{"compound": "Pd3CdMgSi", "space_group": "R3m, No. 160", "method": "r2SCAN+rVV10", "remark": "doubtful: it includes the strain energy of another functional's geometry", "mixing energy relative to Mg2Pd3Si and Cd2Pd3Si in the R-3m structure [meV/atom]": -7.721}